Crystal, Symmetry, Case, Functional, Theoretical energy gap [eV]
tetragonal Fe2 Mn1 Ni1, "P4/mmm, #123", P = 2.5 GPa, r²SCAN, 0.0